Simulation summary

Crystal; Case; Method; Remark; s-like net spin within the atom's PAW radius [electrons]; p-electron spin moment of the atom within its PAW sphere [electrons]; d-orbital spin population in the atom's PAW sphere [electrons]
amorphous InGaZnO4; "In atom (neighbours O at 2.09, 2.10, 2.12, 2.13 and 2.22 Å; nearest metal Zn at 2.91 Å; 5.07 Å from the defect) at an O vacancy holding one H (charge 0; as H on metal; the missing O was bonded to 1 Ga and 2 Zn; nearest metals Ga at 1.9 Å, Zn at 1.9 Å, Zn at 2.2 Å, Zn at 3.4 Å and Ga at 3.8 Å)"; HSE06 on r2SCAN geometries; "a learned potential made the glass; it may ionize in a larger cell; this form is never the stable one in HSE06"; 0.007; 0.003; 0.001